| formula | case | functional | remark | result |
|---|---|---|---|---|
| NMe3 adsorbed on Si(100)-(2×1), with one H on each dimer atom | coverage 0.85 per nm², intact | r²SCAN+rVV10 | - | net charge of the adsorbed species by Bader partitioning 0.00 e; ΔE_vac on adsorption -0.25 eV |
| WF6 adsorbed on Mo(110), with half a layer of O in threefold hollows (2×1) | coverage 0.89 per nm², intact | r²SCAN+rVV10 | - | net charge of the adsorbed species by Bader partitioning -0.36 e; ΔWF on adsorption 0.60 eV |
| CHCHCH(O)CHCCC/Ru(10-11) adsorption system | - | rev-vdW-DF2 | - | net charge of the adsorbed species by Bader analysis -1.92 e; Δφ on adsorption at 0.93 nm² per adsorbate -0.65 eV; maximum harmonic vibrational wavenumber of the adsorbate 3007 cm-1 |
| cyclo-CCCH2CHCHCCH2CH adsorption structure on Rh(111) | - | rev-vdW-DF2 | - | net charge of the adsorbed species by Bader analysis -0.50 e; Δφ on adsorption at 1.01 nm² per adsorbate -0.99 eV; maximum harmonic vibrational wavenumber of the adsorbate 2999 cm-1 |
| CH3CH2CH adsorbed on N/Ti-terminated TiN(100) | - | rev-vdW-DF2 | - | net charge of the adsorbed species by Bader analysis -0.13 e; Δφ on adsorption at 1.07 nm² per adsorbate -0.16 eV; maximum harmonic vibrational wavenumber of the adsorbate 3004 cm-1 |
| Mo(C6H6)2/α-cristobalite SiO2(101), single-silanol density 4.9 nm⁻² | coverage 0.61 per nm², intact | r²SCAN+rVV10 | - | net charge of the adsorbed species by Bader partitioning 0.07 e; ΔE_vac on adsorption -0.50 eV |
| HF on the hydroxylated (-111) facet of monoclinic-phase HfO2 bearing both terminal (2.3 nm⁻²) and bridging (2.3 nm⁻²) OH | coverage 0.76 per nm², intact | r²SCAN+rVV10 | at best metastable, as a reacted form is lower in r2SCAN+rVV10 | net charge of the adsorbed species by Bader partitioning -0.04 e; ΔE_vac on adsorption 0.11 eV |
| SiClCH3 adsorbed on Si-terminated ZrSi2(021) (axes c < a < b) | - | rev-vdW-DF2 | - | net charge of the adsorbed species by Bader analysis -0.07 e; Δφ on adsorption at 0.92 nm² per adsorbate -0.27 eV; maximum harmonic vibrational wavenumber of the adsorbate 3034 cm-1 |
| hydroxylated α-Al2O3(0001) (15.3 bridging OH per nm²) with adsorbed SiH3Cl | coverage 0.73 per nm², intact | r²SCAN+rVV10 | - | net charge of the adsorbed species by Bader partitioning -0.02 e; ΔE_vac on adsorption 0.71 eV |
| CH3C(CH)CH3/Ir(111) adsorption system | - | rev-vdW-DF2 | some starts fell apart, so it may be short-lived | net charge of the adsorbed species by Bader analysis -0.18 e; Δφ on adsorption at 1.03 nm² per adsorbate -0.65 eV; maximum harmonic vibrational wavenumber of the adsorbate 2998 cm-1 |
| CH2F2 on bare TiO2 anatase (101) | coverage 0.86 per nm², intact | r²SCAN+rVV10 | - | net charge of the adsorbed species by Bader partitioning 0.01 e; ΔE_vac on adsorption -0.05 eV |
| SiH2Cl2 adsorbed on bare Si0.5Ge0.5(100), with buckled dimers (p(2×2)) | coverage 0.82 per nm², intact | r²SCAN+rVV10 | one random arrangement of the alloy; at best metastable, as a reacted form is lower in r2SCAN+rVV10 | net charge of the adsorbed species by Bader partitioning -0.01 e; ΔE_vac on adsorption -0.21 eV |
| AlH3F surface species on a RuAl(100) slab with aluminum termination | - | rev-vdW-DF2 | - | net charge of the adsorbed species by Bader analysis -1.22 e; Δφ on adsorption at 1.07 nm² per adsorbate 0.40 eV; maximum harmonic vibrational wavenumber of the adsorbate 1331 cm-1 |
| Pt(MeCp)Me3 adsorbed on bare Co(0001) | coverage 1.19 per nm², intact | r²SCAN+rVV10 | at best metastable, as a reacted form is lower in r2SCAN+rVV10 | net charge of the adsorbed species by Bader partitioning -0.16 e; ΔWF on adsorption -1.39 eV; size of the Hirshfeld-partitioned spin moment on the adsorbed species 0.12 μB |
| acetic acid/Cu(100) adsorption system with a clean substrate surface | coverage 0.99 per nm², intact | r²SCAN+rVV10 | - | net charge of the adsorbed species by Bader partitioning -0.04 e; ΔWF on adsorption -0.94 eV |